crystal, space group, system, experimental value, theory, computed band gap [eV]
Ga3Al3AsP5, P1, at 1.5 GPa, -, HSE06@PBE, 2.20
wurtzite MgTe, P63mc, -2.4% biaxial strain in the (0001) plane, "unstrained MgTe (β, wurtzite, P63mc): band gap 3.49 eV (direct)", GW (G0W0@PBEsol), 3.67
BaSrCd4As4, P-3m1, at 2 GPa, -, PBE0@PBE, 1.53
H2NbBiO6, R-3, -, -, HSE06@PBE, 2.42
Ta5NbC3, Cm, -3% (100) biaxial strain, -, optB88-vdW, 0.00
Cd2ZnTe3, I-4m2, at 4 GPa, -, HSE06@PBE, 1.92
Pd2HgNiO4, C2/m, -, -, revTPSS, 0.00
Ca4PTaS8, C2/m, -, -, PBE0, 0.73
AsSbS3, -, two-dimensional (2D) nanosheet, -, rSCAN, 1.08
WMo2, C2/m, +2% biaxial strain in the (001) plane, -, GGA-PBEsol, 0.00
Rb2TeCl3Br3, R3m, lattice parameters set to K2TeCl3Br3 values, -, r²SCAN+rVV10, 2.30
La4Si3O12, R-3, -, -, TPSS, 4.16